Calculated properties

Q: What does r2SCAN+rVV10 give for the (100) surface plane of Ge13O28Pb in Cmmm?
A: The semilocal IP is 8.09 eV and the EA (semi-local DFT) is 6.26 eV.

Task: estimate the DFT (r2SCAN) result for AcCoO3 in Pm-3m.
Answer: mean atomic volume 11.8 Å3/atom

Q: What does VASP (PBEsol) give for 10^19.47 cm⁻³ Ta-doped WS2 from growth at 750 °C and anion share 0.6?
A: The log₁₀(p/cm⁻³) is 18.95, the acceptor ionisation energy is 0.110 eV, the decimal logarithm of the solubility in atoms per cubic centimetre is 20.78 and the supersaturation Δμ is -0.729 eV.

Q: What does DFT (r2SCAN) give for B2Hf2In in P-6m2?
A: The magnetization M is 0.00 Bohr magnetons per atom.

Task: estimate the DFT-PBE result for CuTe2Zn in P3m1.
Answer: mean atomic volume 28.5 Å3/atom

Q: What does r2SCAN+rVV10 give for I4N3NaSr6 in R-3m?
A: The ΔH_f is -1.35 eV/atom.

Task: estimate the r2SCAN+rVV10 result for LuPt in Pm-3m.
Answer: calculated density 15.80 g/cm³, formation energy with respect to competing phases 32 meV/atom, atomisation energy per atom 6.69 eV/atom and electronic density of states at the Fermi level N(E_F) 0.46 per eV per atom

Task: estimate the hybrid DFT (HSE06) result for RbTe3YZn in Cmcm.
Answer: theoretical E_gap 2.11 eV

Task: estimate the DFT-PBE result for the (110) surface plane of CeInRh2 in Fm-3m.
Answer: E_surf 0.75 J/m2

Task: estimate the DFT (r2SCAN) result for Ba2PdH in I41/amd.
Answer: mean atomic volume 30.3 Å3/atom

Task: estimate the DFT (r2SCAN) result for CoHfSn in F-43m.
Answer: calculated density 10.40 g/cm³, formation energy with respect to competing phases 38 meV/atom, atomisation energy per atom 5.14 eV/atom and electronic density of states at the Fermi level N(E_F) 1.25 per eV per atom

Task: estimate the DFT (r2SCAN) result for the (0001) surface plane of H2La2NaS2 in R-3m (same facet, different termination).
Answer: E_surf 0.73 J/m2

Task: estimate the r2SCAN+rVV10 result for the (110) surface of CaPdBi in F-43m.
Answer: E_surf 0.91 J/m2

Task: estimate the DFT (r2SCAN) result for CrFeP2 in P6_3/mmc (remark: the magnetic order is undecided).
Answer: magnetization M 0.40 Bohr magnetons per atom

Task: estimate the r2SCAN+rVV10 result for F4InLi in Pbcn.
Answer: magnetization M 0.00 Bohr magnetons per atom

Q: What does our DFT code (r2SCAN, Freysoldt) give for Si-doped AlGaN (33% Al, [Si] = 10^19.3 cm⁻³) grown at 1200 °C with Δμ(N) = −1 eV?
A: The base-10 logarithm of the conduction-band electron density in cm⁻³ is 19.30, the base-10 logarithm of the number of free and bound cation vacancies per cubic centimeter is 15.31 and the donor supersaturation is 0.104 eV.

Task: estimate the hybrid DFT (HSE06) result for LuNaO2 in C2/m.
Answer: theoretical smallest direct band-gap energy E_g,dir 5.65 eV

Task: estimate the DFT (r2SCAN) result for a neutral vacancy on the oxygen sublattice in Ac8As8O25 in Pm (O-rich regime).
Answer: formation energy E_f 1.28 eV

Q: What does r2SCAN+rVV10 give for RbNaO in P4/nmm?
A: The theoretical E_gap is 2.99 eV.

Q: What does hybrid DFT (HSE06) give for LaO2Rb in R-3m?
A: The theoretical smallest direct band-gap energy E_g,dir is 4.83 eV.

Task: estimate the NEVPT2 result for Ba2InO5Sc in Ima2 (ion: Ni2+, site: Sc).
Answer: E(³T_2) of Ni²⁺ 0.81 eV, E(³T_1(F)) of Ni²⁺ 1.46 eV and Ni²⁺ ³A_2 → ³T_1(P) transition energy 3.16 eV

Task: estimate the r2SCAN+rVV10 result for EuLaSb in I4/mmm.
Answer: mean atomic volume 32.2 Å3/atom

Q: What does our DFT code (PBEsol) give for SiO2: α-quartz with 1 N added and 2 O removed, in charge state +1, structure b55d70?
A: The net change in energy since the start is -0.24 eV.

Task: estimate the hybrid DFT (HSE06) result for Ge2O6Pb in P-31m.
Answer: theoretical E_gap 1.76 eV